Sn2SiGe3 (Imm2) (+1% biaxial strain in the (001) plane) was studied in PET-OMat-S (machine-learned potential), where its elastic strain energy equals 1.380 meV atom⁻¹ and its mean in-plane normal stress in the tension-positive convention equals 0.800 GPa. Within PET-OMat-S (machine-learned potential), Zr₂NiAuIn (Cmmm) (+2.4% shear strain between [001] and [010]) is found to have an elastic strain energy of 2.107 meV atom⁻¹ and a shear stress τ of 1.473 GPa. A sheet of HfSSe (+2.4% biaxial strain in its plane) was studied in LDA, where its elastic strain energy equals 11.70 meV atom⁻¹ and its average in-plane stress (tensile positive) equals 2.093 N/m. In₂GaAlO₆ (P-6m2) (+2.4% uniaxial strain along [0001], other dimensions held) was studied in SevenNet-l3i5 (machine-learned potential), where its elastic strain energy equals 5.418 meV atom⁻¹ and its applied uniaxial stress (σ > 0 for tension) equals 6.111 GPa. 4H-Ge (+1.5% biaxial strain in the (10-10) plane) was studied in GFN1-xTB (tight binding), where its elastic strain energy equals 4.204 meV atom⁻¹ and its mean in-plane normal stress in the tension-positive convention equals 1.818 GPa. Ag4PdNiSn2 (P-4m2) (+1.5% shear strain between [001] and [110]) was studied in PBEsol, where its elastic strain energy equals 0.665 meV atom⁻¹ and its shear stress τ equals 0.850 GPa. Ta₂W₂Mo (I4mm) (+3% biaxial strain in the (001) plane) was studied in EAM (force field), where its elastic strain energy equals 33.39 meV atom⁻¹ and its mean in-plane normal stress in the tension-positive convention equals 10.42 GPa. Within MACE-MPA-0 (machine-learned potential), ordered Zr₀.₅Ti₀.₅Cu (Cm) (+1% uniaxial strain along [001], other dimensions held) is found to have an elastic strain energy of 0.696 meV atom⁻¹ and an applied uniaxial stress (σ > 0 for tension) of 1.370 GPa. Within r2SCAN, BaCaHfZrO₆ (I-4) (+1% biaxial strain in the (100) plane) is found to have an elastic strain energy of 2.670 meV atom⁻¹ and a mean in-plane normal stress in the tension-positive convention of 3.308 GPa. Within r2SCAN, ordered InP₀.₅As₀.₅ (P-4m2) (+4.5% uniaxial strain along [001]) is found to have an elastic strain energy of 9.850 meV atom⁻¹ and an applied uniaxial stress (σ > 0 for tension) of 2.775 GPa. bcc W (-1% biaxial strain in the (001) plane) was studied in spline MEAM (force field), where its elastic strain energy equals 5.932 meV atom⁻¹ and its mean in-plane normal stress in the tension-positive convention equals -5.965 GPa. Within rigid-ion Morse (force field), Ba₂ZrTiO₆ (P4mm) (+2% biaxial strain in the (001) plane, other dimensions held) (remark: doubtful) is found to have an elastic strain energy of 12.95 meV atom⁻¹ and a mean in-plane normal stress in the tension-positive convention of 7.119 GPa. Ag₂NiSn (P4/nmm) (-4.5% biaxial strain in the (001) plane, other dimensions held) was studied in PBEsol (remark: doubtful), where its elastic strain energy equals 61.60 meV atom⁻¹. InGa2P3 (Cmc21) (+2% uniaxial strain along [100]) was studied in GFN1-xTB (tight binding), where its elastic strain energy equals 2.778 meV atom⁻¹ and its applied uniaxial stress (σ > 0 for tension) equals 1.889 GPa. In₂Ga₂SbBi₃ (Pm) (-3.6% biaxial strain in the (001) plane) was studied in PBEsol, where its elastic strain energy equals 6.392 meV atom⁻¹ and its mean in-plane normal stress in the tension-positive convention equals -1.192 GPa. Ge₂CO₂ (I-4m2) (-0.5% biaxial strain in the (001) plane) was studied in PBE+D3, where its elastic strain energy equals 0.522 meV atom⁻¹ and its mean in-plane normal stress in the tension-positive convention equals -1.384 GPa.